Computed values

formula	space group	case	functional	remark	result
tetragonal SnY$_2$ZnN$_4$	I-42m	-	SevenNet-0 (machine-learned potential)	-	bulk modulus K 110 GPa
rhombohedral In$_3$Te$_4$	R-3m	sheared by +6.75% between the [11-20] and [0001] axes	BEEF-vdW	-	density of electronic states g(E) within roughly 0.2 eV on either side of the Fermi level 0.213 states/eV per atom
cubic PbZnNaSb	F-43m	-	LAK	-	average volume per atom 29.4 Å³/atom
monoclinic FeZr$_5$	C2/m	-	SevenNet-l3i5 (machine-learned potential)	-	bulk modulus K 89 GPa
BaPbUCoO6	I-4m2	-	TM	-	largest on-site spin moment 1.031 μB
NaTbO2	Imma	-	HSE06	doubtful: it includes the strain energy of another functional's geometry	relative energy vs. R-3m ordering 81.62 meV atom⁻¹
monoclinic Pd$_2$Pt$_3$Fe$_2$	C2/m	++− spin pattern	PBEsol	-	mean nearest-neighbor separation 2.665 Å
C12H12S4	C2/m	at 4.5 GPa	r2SCAN+D3(BJ)	-	electron effective mass m* 1.37 m_0